First-principles data

According to HSE06 on r2SCAN geometries, an O atom (bonded to 2 In, 1 Ga and 1 Zn; 2.73 Å from the defect) at interstitial H (charge -1; as a hydroxyl; nearest metals Zn at 2.1 Å, Ga at 2.4 Å, In at 2.5 Å, Zn at 2.6 Å and Zn at 2.7 Å) in amorphous-phase InGaZnO<sub>4</sub> (remark: such values missed their lab check; a learned potential made the glass; metals trap two of the electrons, and in HSE06 such forms are almost never as stable as charge +1; includes a lasting rearrangement of the glass) has an electric quadrupole coupling constant C_Q of the O-17 nucleus of -3.07 MHz.

At the r²SCAN level, an O atom (bonded to 1 In and 3 Zn; 3.68 Å from the defect) at an O vacancy holding one H (charge -1; as H on metal; the missing O was bonded to 2 Ga and 1 Zn; nearest metals Ga at 1.8 Å, Zn at 1.9 Å, Ga at 2.7 Å, Ga at 3.1 Å and Ga at 3.4 Å) in amorphous multicomponent oxide with In, Ga and Zn cations in a mole ratio of 1:1:4 (remark: such values missed their lab check; a learned potential made the glass; it may ionize in a larger cell; metals trap two of the electrons, and in HSE06 such forms are almost never as stable as charge +1) shows an electric quadrupole coupling constant C_Q of the O-17 nucleus of 3.32 MHz and an asymmetry parameter of the nuclear quadrupole interaction of 0.74.

According to HSE06 on r2SCAN geometries, an O atom (bonded to 1 In, 1 Ga and 1 Zn; 3.89 Å from the defect) at an O vacancy (charge +2; the missing O was bonded to 2 In, 1 Ga and 1 Zn; nearest metals In at 2.1 Å, Ga at 2.2 Å, Zn at 2.5 Å, Zn at 3.6 Å and In at 3.6 Å) in amorphous multicomponent oxide with In, Ga and Zn cations in a mole ratio of 1:3:2 (remark: such values missed their lab check; a learned potential made the glass) has an electric quadrupole coupling constant C_Q of the O-17 nucleus of 5.43 MHz.

At the LAK on r2SCAN geometries level, an O atom (bonded to 1 In and 3 Zn; 3.37 Å from the defect) at interstitial H (charge -1; as H on metal; nearest metals Zn at 1.7 Å, Zn at 1.7 Å, Zn at 2.9 Å, In at 2.9 Å and Zn at 3.1 Å) in non-crystalline In-Zn oxide of metal composition In:Zn = 1:3 (remark: such values missed their lab check; a learned potential made the glass; usually not the lowest form at this charge) shows an electric quadrupole coupling constant C_Q of the O-17 nucleus of 1.74 MHz.

At the HSE06 on r2SCAN geometries level, an O atom (bonded to 1 In, 1 Ga and 1 Zn; 3.03 Å from the defect) at interstitial H (charge -1; as H on metal; nearest metals In at 1.8 Å, In at 2.3 Å, In at 2.4 Å, Zn at 2.7 Å and In at 3.4 Å) in amorphous multicomponent oxide with In, Ga and Zn cations in a mole ratio of 5:1:3 (remark: such values missed their lab check; a learned potential made the glass; usually not the lowest form at this charge; includes a lasting rearrangement of the glass) shows an electric quadrupole coupling constant C_Q of the O-17 nucleus of 4.83 MHz.

According to HSE06 on r2SCAN geometries, an O atom (bonded to 3 In and 1 Ga; 3.76 Å from the defect) at an O vacancy holding one H (charge +1; as H on metal; the missing O was bonded to 2 In and 2 Zn; nearest metals Zn at 1.8 Å, Zn at 1.9 Å, In at 2.0 Å, In at 2.6 Å and In at 3.7 Å) in amorphous multicomponent oxide with In, Ga and Zn cations in a mole ratio of 4:2:3 (remark: such values missed their lab check; a learned potential made the glass) has an electric quadrupole coupling constant C_Q of the O-17 nucleus of 2.40 MHz.

At the HSE06 on r2SCAN geometries level, an O atom (bonded to 3 In; 2.42 Å from the defect) at interstitial H (charge -1; as H on metal; nearest metals In at 1.8 Å, In at 2.1 Å, In at 2.7 Å, Zn at 3.1 Å and Zn at 3.4 Å) in amorphous In-Zn oxide (In:Zn = 2:1) (remark: such values missed their lab check; a learned potential made the glass; usually not the lowest form at this charge; the sign means little, as η is near 1) shows an electric quadrupole coupling constant C_Q of the O-17 nucleus of 4.87 MHz.

According to r²SCAN, an O atom (bonded to 1 In, 1 Ga and 1 Zn; 3.11 Å from the defect) at an O vacancy (charge 0; the missing O was bonded to 2 In and 2 Zn; nearest metals Zn at 1.7 Å, In at 2.2 Å, In at 2.6 Å, Zn at 3.0 Å and Ga at 3.1 Å) in amorphous multicomponent oxide with In, Ga and Zn cations in a mole ratio of 1:1:2 (remark: such values missed their lab check; a learned potential made the glass) has an electric quadrupole coupling constant C_Q of the O-17 nucleus of 3.89 MHz and an asymmetry parameter of the nuclear quadrupole interaction of 0.83.

According to LAK on r2SCAN geometries, an O atom (bonded to 3 In; 3.88 Å from the defect) at interstitial H (charge -1; as H on metal; nearest metals In at 1.9 Å, In at 1.9 Å, Zn at 2.8 Å, Zn at 2.9 Å and In at 3.1 Å) in non-crystalline In-Zn oxide of metal composition In:Zn = 5:1 (remark: such values missed their lab check; a learned potential made the glass; usually not the lowest form at this charge; includes a lasting rearrangement of the glass) has an electric quadrupole coupling constant C_Q of the O-17 nucleus of 5.22 MHz.

At the r²SCAN level, an O atom (bonded to 1 In and 2 Ga at 1.84 to 2.19 Å) in amorphous multicomponent oxide with In, Ga and Zn cations in a mole ratio of 3:1:1 (defect-free, melt-quenched sample 2) (remark: such values missed their lab check; a learned potential made the glass) shows an electric quadrupole coupling constant C_Q of the O-17 nucleus of 3.75 MHz and an asymmetry parameter of the nuclear quadrupole interaction of 0.67.

According to r²SCAN, an O atom (bonded to 1 In, 1 Ga and 2 Zn at 1.85 to 2.38 Å) in amorphous multicomponent oxide with In, Ga and Zn cations in a mole ratio of 2:1:2 (defect-free, melt-quenched sample 1) (remark: such values missed their lab check; a learned potential made the glass) has an electric quadrupole coupling constant C_Q of the O-17 nucleus of 2.63 MHz and an asymmetry parameter of the nuclear quadrupole interaction of 0.23.

According to HSE06 on r2SCAN geometries, an O atom (bonded to 3 Ga; 3.07 Å from the defect) at an O vacancy (charge 0; the missing O was bonded to 3 Ga; nearest metals Ga at 1.4 Å, Ga at 1.6 Å, Ga at 2.3 Å, Zn at 3.2 Å and Ga at 3.3 Å) in non-crystalline Ga-Zn oxide of metal composition Ga:Zn = 2:1 (remark: such values missed their lab check; a learned potential made the glass) has an electric quadrupole coupling constant C_Q of the O-17 nucleus of 6.06 MHz.

At the LAK on r2SCAN geometries level, an O atom (bonded to 4 In; 3.47 Å from the defect) at an O vacancy holding one H (charge +1; as H on metal; the missing O was bonded to 2 In and 1 Ga; nearest metals In at 1.9 Å, In at 2.1 Å, Ga at 2.6 Å, Ga at 3.1 Å and Ga at 3.3 Å) in amorphous In-Ga oxide (In:Ga = 2:1) (remark: such values missed their lab check; a learned potential made the glass) shows an electric quadrupole coupling constant C_Q of the O-17 nucleus of 1.43 MHz.

At the HSE06 on r2SCAN geometries level, an O atom (bonded to 2 In, 1 Ga and 1 Zn; 2.64 Å from the defect) at an O vacancy holding one H (charge -1; as H on metal; the missing O was bonded to 1 In, 1 Ga and 2 Zn; nearest metals Zn at 2.0 Å, In at 2.1 Å, Zn at 2.3 Å, Ga at 2.4 Å and Zn at 2.9 Å) in amorphous multicomponent oxide with In, Ga and Zn cations in a mole ratio of 5:1:6 (remark: such values missed their lab check; a learned potential made the glass; it may ionize in a larger cell; metals trap two of the electrons, and in HSE06 such forms are almost never as stable as charge +1) shows an electric quadrupole coupling constant C_Q of the O-17 nucleus of 3.24 MHz.

According to r²SCAN, an O atom (bonded to 1 In, 1 Ga and 1 Zn at 1.82 to 2.08 Å) in amorphous multicomponent oxide with In, Ga and Zn cations in a mole ratio of 3:1:2 (defect-free, melt-quenched sample 5) (remark: such values missed their lab check; a learned potential made the glass) has an electric quadrupole coupling constant C_Q of the O-17 nucleus of 5.61 MHz and an asymmetry parameter of the nuclear quadrupole interaction of 0.51.

According to r²SCAN, an O atom (bonded to 2 In and 2 Ga; 3.49 Å from the defect) at interstitial H (charge -1; as a hydroxyl; nearest metals Ga at 2.5 Å, Ga at 2.5 Å, Ga at 2.5 Å, In at 2.5 Å and Ga at 3.1 Å) in amorphous In-Ga oxide (In:Ga = 1:1) (remark: such values missed their lab check; a learned potential made the glass; metals trap two of the electrons, and in HSE06 such forms are almost never as stable as charge +1; includes a lasting rearrangement of the glass) has an electric quadrupole coupling constant C_Q of the O-17 nucleus of -2.46 MHz and an asymmetry parameter of the nuclear quadrupole interaction of 0.64.

At the LAK on r2SCAN geometries level, an O atom (bonded to 3 In; 2.85 Å from the defect) at interstitial H (charge -1; as a hydroxyl; nearest metals In at 2.3 Å, In at 2.6 Å, In at 2.7 Å, In at 2.8 Å and In at 3.0 Å) in amorphous-phase In<sub>2</sub>O<sub>3</sub> (remark: such values missed their lab check; a learned potential made the glass; it may ionize in a larger cell; metals trap two of the electrons, and in HSE06 such forms are almost never as stable as charge +1; includes a lasting rearrangement of the glass) shows an electric quadrupole coupling constant C_Q of the O-17 nucleus of 5.30 MHz.

According to r2SCAN with semicore states, an O atom (bonded to 2 In, 1 Ga and 1 Zn at 1.86 to 2.50 Å) in amorphous multicomponent oxide with In, Ga and Zn cations in a mole ratio of 2:1:1 (defect-free, melt-quenched sample 7) (remark: such values missed their lab check; a learned potential made the glass; the sign means little, as η is near 1) has an electric quadrupole coupling constant C_Q of the O-17 nucleus of -3.31 MHz.

According to HSE06 on r2SCAN geometries, an O atom (bonded to 3 In; 2.45 Å from the defect) at an O vacancy holding one H (charge -1; as H on metal; the missing O was bonded to 4 In; nearest metals In at 2.2 Å, In at 2.4 Å, In at 2.5 Å, In at 2.6 Å and In at 2.6 Å) in amorphous multicomponent oxide with In, Ga and Zn cations in a mole ratio of 10:1:1 (remark: such values missed their lab check; a learned potential made the glass; it may ionize in a larger cell; metals trap two of the electrons, and in HSE06 such forms are almost never as stable as charge +1) has an electric quadrupole coupling constant C_Q of the O-17 nucleus of 4.37 MHz.

At the LAK on r2SCAN geometries level, an O atom (bonded to 2 Ga and 1 Zn at 1.88 to 1.92 Å) in amorphous multicomponent oxide with In, Ga and Zn cations in a mole ratio of 4:1:1 (defect-free, melt-quenched sample 3) (remark: such values missed their lab check; a learned potential made the glass) shows an electric quadrupole coupling constant C_Q of the O-17 nucleus of 3.24 MHz.

According to HSE06 on r2SCAN geometries, an O atom (bonded to 2 In and 1 Ga; to 3 In and 1 Ga without the defect; 2.95 Å from the defect) at an O vacancy (charge +2; the missing O was bonded to 2 In and 1 Ga; nearest metals In at 2.4 Å, In at 2.5 Å, Ga at 3.0 Å, In at 3.2 Å and Ga at 3.4 Å) in non-crystalline In-Ga oxide of metal composition In:Ga = 3:1 (remark: such values missed their lab check; a learned potential made the glass) has an electric quadrupole coupling constant C_Q of the O-17 nucleus of 4.23 MHz.

At the r²SCAN level, an O atom (bonded to 1 In, 2 Ga and 1 Zn at 1.88 to 2.26 Å) in amorphous In-Ga-Zn oxide (In:Ga:Zn = 2:2:1) (defect-free, quenched sample 6) (remark: such values missed their lab check; a learned potential made the glass; the sign means little, as η is near 1) shows an electric quadrupole coupling constant C_Q of the O-17 nucleus of 3.08 MHz and an asymmetry parameter of the nuclear quadrupole interaction of 0.95.

According to HSE06 on r2SCAN geometries, an O atom (bonded to 2 In and 2 Zn; to 3 In and 2 Zn without the defect; 3.41 Å from the defect) at an O vacancy (charge +2; the missing O was bonded to 4 In; nearest metals In at 2.4 Å, In at 2.4 Å, In at 2.5 Å, In at 2.7 Å and Zn at 3.0 Å) in non-crystalline In-Zn oxide of metal composition In:Zn = 1:2 (remark: such values missed their lab check; a learned potential made the glass; the structure isn't a minimum in HSE06) has an electric quadrupole coupling constant C_Q of the O-17 nucleus of -1.61 MHz.

At the r²SCAN level, an O atom (bonded to 3 Ga; 3.93 Å from the defect) at interstitial H (charge +1; as a hydroxyl; nearest metals Ga at 2.3 Å, Ga at 2.4 Å, Ga at 2.4 Å, Ga at 2.8 Å and Ga at 3.0 Å) in amorphous-phase Ga<sub>2</sub>O<sub>3</sub> (remark: such values missed their lab check; a learned potential made the glass) shows an electric quadrupole coupling constant C_Q of the O-17 nucleus of 6.80 MHz and an asymmetry parameter of the nuclear quadrupole interaction of 0.17.